Zn₂SrK₂Se₃S [#1], P1 order with 41% unlike pairs
functional: DFT-HSE06
volumetric mass density: 3.686 g/cm^3
⟨d_NN⟩: 2.693 angstrom
lattice parameter along the a axis: 8.215 angstrom
length of lattice vector b: 8.323 angstrom
c-axis lattice parameter: 8.380 angstrom

Co₄Fe₃ [#146]
functional: DFT-PBEsol
total magnetic moment per atom: 2.0 μ_B/atom

La₂As [#139]
functional: DFT-r2SCAN
calculated E_gap: 0.0 eV

MgPb₃S₄ [#123]
functional: DFT-PBEsol
remark: doubtful: the gap is so narrow that the bands may be inverted
electron band mass: 0.14 m₀